Simulation summary

anatase (TiO2), substitutional chromium impurity at the titanium site (CrTi), ground-state structure at each charge state q by HSE06 (remark: an unsure charge correction; the supercell may bias an open shell's anisotropy; not checked against measurements) → defect level E(+1/0) − E_v, hydrostatic strain with ΔV/V₀ = +1.5% 1.265 eV, ε(+1/0) − E_VBM at +2% biaxial (001) strain 1.182 eV, (+1/0) charge transition level above the VBM at +1% strain under uniaxial stress along [100], most favorable defect orientation 1.210 eV
amorphous In-Ga-Zn oxide (In:Ga:Zn = 2:1:1), O atom (bonded to 2 In and 1 Ga; to 2 In, 1 Ga and 1 Zn without the defect; 3.19 Å from the defect) at an O vacancy holding one H (charge +1; as H on metal; the missing O was bonded to 1 In, 1 Ga and 1 Zn; nearest metals Zn at 1.7 Å, In at 2.1 Å, Ga at 2.5 Å, Ga at 3.0 Å and Zn at 3.6 Å) by HSE06 on r2SCAN geometries (remark: such values missed their lab check; a learned potential made the glass; includes a lasting rearrangement of the glass) → NQCC C_Q for ¹⁷O 6.07 MHz